DFT results

According to rVV10, Bi2InSbSe6 [Pm, no. 6] (remark: doubtful: it includes the strain energy of another functional's geometry) has an energy relative to the composition-weighted average of BiSbSe3 and BiInSe3 in their P21/m forms of 1.095 meV per atom.